First-principles data

Within r2SCANh, Pb<sub>3</sub>Sn<sub>3</sub>SeS<sub>5</sub> (Cm, No. 8) (-0.75% biaxial strain in the (100) plane) is found to have a theoretical band gap of 1.0 eV.
Within r2SCAN+D3(BJ), Ba<sub>2</sub>Sb<sub>2</sub>S<sub>5</sub> (P2<sub>1</sub>/c, No. 14) (remark: doubtful: it includes the strain energy of another functional's geometry) is found to have an energy of formation of -1.4 eV per atom.